DFT results

| crystal | space group | system | functional | remark | CBM effective mass [m0] |
|---|---|---|---|---|---|
| trigonal Mg3Cd2HgS6 | P3m1, trigonal | - | r2SCAN | - | 0.22 |
| tetragonal PtSO4 | I-4, tetragonal | - | mBJ | - | 3.61 |
| trigonal Sb2GaN2As | P3m1, trigonal | - | r2SCAN | - | 0.15 |
| monoclinic In3YSb2Te6 | Cm, monoclinic | - | HSE06 | - | 0.21 |
| tetragonal LuSi2NbO8 | I-4, tetragonal | - | r²SCAN+rVV10 | doubtful | 5.80 |
| Hg3Mg2Zn2Se7 | P1 | - | PBEsol | - | 0.06 |
| orthorhombic KInP2S6 | Imm2, orthorhombic | - | LDA | - | 0.44 |
| monoclinic CsMgAs | C2/m, monoclinic | - | PBEsol | - | 0.13 |
| monoclinic K2RbSc3Te6 | Cm, monoclinic | - | r2SCAN | doubtful | 0.75 |
| monoclinic RbK2TlCl4 | P2/m, monoclinic | - | WC | - | 0.66 |
| orthorhombic TiSnSe4 | P2221, orthorhombic | - | LDA | - | 0.47 |
| Hf2PtS4Se2 | C2/m | - | HSE06+D3(BJ) | doubtful | 0.40 |
| orthorhombic Sc2Al3AgSe8 | Imm2, orthorhombic | - | r2SCAN | - | 0.19 |
| Ba2ZrPtO6 | Fm-3m | - | r2SCAN | doubtful | 0.42 |
| rhombohedral Ca4As2HI | R-3m, rhombohedral | - | LDA | - | 0.58 |
| trigonal SrPbF6 | P312, trigonal | - | LDA | - | 0.94 |
| Cs2Rb2AuI2Br | Cmmm | - | PBEsol | - | 0.72 |
| orthorhombic MgSb2 | Pna21, orthorhombic | - | LDA | - | 0.47 |
| tetragonal Cs2TlTaSe4 | I-42m, tetragonal | - | LDA | - | 0.87 |
| K2Li2TiS4 | C222 | - | PBEsol | doubtful | 1.59 |
| Sr4ZnCdP2As2 | Pm | - | r2SCAN | - | 0.15 |
| trigonal YScAlN3 | P3m1, trigonal | +2% uniaxial strain along [0001] | LDA | doubtful: the gap is so narrow that the bands may be inverted | 0.26 |
| trigonal CsKZn2P2 | P-3m1, trigonal | - | PBEsol | - | 0.40 |
| trigonal ZrHf2SSe5 | P3m1, trigonal | - | HSE06+D3(BJ) | - | 0.45 |
| rhombohedral BiSc3S2Te4 | R3m, rhombohedral | - | r²SCAN+D3(BJ)-ATM | - | 0.84 |
| RbPdO6Br | P312 | - | mBEEF | - | 1.96 |
| tetragonal ScGa5N6 | P-4m2, tetragonal | - | TASK | - | 0.24 |
| Y4In2O9 | Cm | - | r²SCAN+D3(BJ)-ATM | - | 0.39 |
| triclinic SrCuAgGeS3Se | P1, triclinic | - | HISS | doubtful: this method may have relaxed the cell to another structure than the given one | 0.23 |
| monoclinic SnGeSi2O8 | P2/m, monoclinic | - | N12 | - | 0.35 |
| orthorhombic Lu4Se3S3 | Pmc21, orthorhombic | - | r2SCAN | - | 0.36 |
| tetragonal SbSeO | I4/mmm, tetragonal | - | HSE06 | doubtful | 0.27 |